DFT results

($\bar{1}$11)-oriented monoclinic ZrO$_{2}$ after surface hydroxylation (4.5 × 10¹⁴ OH/cm² in bridging sites), surface Zr atom (bonded to 6 O, and to S of the adsorbate; 1.6 Å below the adsorbate-free surface's top heavy atom) beside intact adsorbed EtSH, surface coverage 0.75 nm⁻²
functional: PBEsol ΔSCF on r2SCAN+rVV10 geometries
remark: its lab check passed, but had no case like this; at best metastable, as a reacted form is lower; less sure for a transition metal in a compound
zirconium 3d5/2 core-electron binding energy shift (ΔCEBE) from the same level in the substrate: -0.25 eV

defect complex of an oxygen vacancy and an added hydrogen atom near the a-Al$_{2}$O$_{3}$/a-InGa$_{3}$Zn$_{2}$O$_{8}$ heterointerface, 0.4 angstroms inside the Al$_{2}$O$_{3}$ (amorphous) from interface 2
functional: HISS
remark: one site in one model; includes a wider rearrangement of the stack; a lower structure may be missing; the passivant doesn't stay bonded at the defect; not checked against measurements
E$_{bind}$ of H (isolated-atom reference, positive = stable against loss of the atom), E$_{F}$ at the amorphous InGa$_{3}$Zn$_{2}$O$_{8}$ VBM: 5.84 eV
binding energy with respect to atomic H (positive = exothermic binding) at E$_{F}$ = E$_{V}$ + E$_{g}$/2 of amorphous InGa$_{3}$Zn$_{2}$O$_{8}$: 3.94 eV

Al- and Ta-codoped o-ZrO$_{2}$ (Pca2₁), Al at 12.5% and Ta at 12.5% of the cation sublattice, zero stress, single Zr$_{24}$Al$_{4}$Ta$_{4}$O$_{64}$ SQS, single domain, axis 1 ∥ long axis, axis 3 ∥ P (fluorite reference)
functional: PBEsol
remark: not checked against measurements
elastic stiffness constant C$_{11}$: 239 GPa
elastic stiffness constant C$_{22}$: 345 GPa
elastic stiffness constant C$_{33}$: 332 GPa
elastic stiffness constant C$_{23}$: 113 GPa
elastic stiffness constant C$_{13}$: 56 GPa
elastic stiffness constant C$_{12}$: 91 GPa

substitutional As at the Ni site 1.7 Å below the Ni/Si-terminated NiSi(111) surface, crystal axes b, a, c in order of increasing length
functional: RPBE on rescaled rev-vdW-DF2 geometries
remark: the same calculation in rev-vdW-DF2 missed its lab check on pure metals; metastable, as the impurity lies over 1 eV lower away from the site
formation energy of substitutional As on the Ni site relative to AsH$_{3}$(g) − 3/2 H$_{2}$(g) and ferromagnetic Ni(s): 2.21 eV

Pt vacancy on Al/Pt-terminated fluorite PtAl2(110), bulk-terminated surface
functional: RPBE
remark: not checked against measurements; this ideal face wouldn't be stable in equilibrium
effective formation energy (stoichiometric bulk reference, 300 °C): 0.93 eV

α-molybdenum ditelluride, arsenic atom occupying a molybdenum lattice site
functional: HSE06
remark: a charge may not be stable; this method missed its lab check
lowest charge state that is stable: -2 e

chlorine transfer from adsorbed Ta(NH$_{2}$)Cl$_{3}$ to the N-terminated ε-TaN(10$\bar{1}$1) surface to form adsorbed Ta(NH$_{2}$)Cl$_{2}$
functional: r2SCAN+rVV10//rev-vdW-DF2
remark: this method puts whole depositions too far uphill
reaction energy with each species adsorbed separately: -0.69 eV

a-In-Ga-O (cation ratio In:Ga = 1:2), O atom (of a hydroxyl; neighbours Ga at 1.87 Å (which has 4 O), In at 2.17 Å (6 O); H at 1.016 Å; 1.02 Å from the defect) at interstitial H (charge +1; as a hydroxyl; nearest metals Ga at 2.3 Å, In at 2.5 Å, Ga at 2.7 Å, Ga at 2.8 Å and In at 3.1 Å)
functional: r²SCAN
remark: such values missed their lab check; a learned potential made the glass
¹⁷O quadrupolar coupling constant C_Q: 4.17 MHz
η (EFG): 0.71

gas-phase reaction Y(iPr)Cl2 → YCl2 + iPr
functional: ωB97M-V//PBE0-D3(BJ)
remark: not checked against measurements
enthalpy of bond dissociation at 298 K: 261.1 kJ/mol
reaction Gibbs free energy at 298 K and 1 bar: 206 kJ/mol
reaction Gibbs free energy at 500 K and 1 bar: 168 kJ/mol
reaction Gibbs free energy at 700 K and 1 bar: 130 kJ/mol

α-cobalt, ruthenium-vacancy complex, minimum-energy geometry along the jump path
functional: PBEsol
remark: a rival form or path lies close; the same calculation in RPBE missed its lab check
algebraically smallest eigenvalue of P$_{ij}$, the elastic dipole tensor (positive if the crystal expands): -2.1 eV
P$_{2}$, elastic dipole tensor eigenvalue with P$_{1}$ ≤ P$_{2}$ ≤ P$_{3}$ (positive for expansion): -1.5 eV
P$_{1}$ (elastic dipole principal values ordered P$_{1}$ ≥ P$_{2}$ ≥ P$_{3}$, positive for dilatation of the crystal): 0.8 eV

defect complex of an oxygen vacancy and an added nitrogen atom near the a-HfO$_{2}$/a-In$_{3}$GaZn$_{2}$O$_{8}$ heterointerface, 0.5 angstroms inside the In$_{3}$GaZn$_{2}$O$_{8}$ (amorphous) from interface 1
functional: TASK
remark: one site in one model; one charge is only metastable; the glass itself may hold the carrier; the same calculation in HSE06 missed its lab check
E$_{t}$ − E$_{v}$ (+1/0), a-In$_{3}$GaZn$_{2}$O$_{8}$: -0.02 eV

reaction of BBr$_{3}$ with SiH$_{4}$ to form BBr$_{2}$SiH$_{3}$ and HBr in the gas phase
functional: r2SCAN-D4//ωB97X-D3(BJ)
remark: not checked against measurements
ΔH$_{rxn}$ at 298 K: 77.5 kJ/mol